Calculated properties

| Compound | Method | Result |
|---|---|---|
| gas-phase reaction V(NiPr2)4 → V(NHiPr)(NiPr2)3 + propene | PBE0-D3(BJ) | magnitude of the transition state's imaginary frequency 898 cm-1; C-H distance in the transition state (breaking bond) 1.690 Å; N-C distance in the transition state (breaking bond) 1.536 Å; N-H distance in the transition state (forming bond) 1.143 Å |
| gas-phase reaction SiMe3(NHEt) → SiMe3(NH2) + C2H4 | PBE0-D3(BJ) | magnitude of the transition state's imaginary frequency 942 cm-1; C-H distance in the transition state (breaking bond) 1.760 Å; N-C distance in the transition state (breaking bond) 1.575 Å; N-H distance in the transition state (forming bond) 1.130 Å |
| gas-phase reaction P(NiPr2)3 → PH(NiPr2)2 + iPrN=CMe2 | PBE0-D3(BJ) | magnitude of the transition state's imaginary frequency 832 cm-1; C-H distance in the transition state (breaking bond) 1.237 Å; P-N distance in the transition state (breaking bond) 2.322 Å; P-H distance in the transition state (forming bond) 1.798 Å |
| gas-phase reaction InCl3 + H2S → InCl2(SH) + HCl | PBE0-D3(BJ) | magnitude of the transition state's imaginary frequency 328 cm-1; S-H distance in the transition state (breaking bond) 1.796 Å; In-Cl distance in the transition state (breaking bond) 2.628 Å; Cl-H distance in the transition state (forming bond) 1.471 Å; In-S distance in the transition state (forming bond) 2.483 Å |
| the gas-phase reaction P(OtBu)3 + H2O → P(OH)(OtBu)2 + tBuOH | PBE0-D3(BJ) | magnitude of the transition state's imaginary frequency 217 cm-1; O-H distance in the transition state (breaking bond) 1.484 Å; P-O distance in the transition state (breaking bond) 2.178 Å; O-H distance in the transition state (forming bond) 1.023 Å; P-O distance in the transition state (forming bond) 2.067 Å |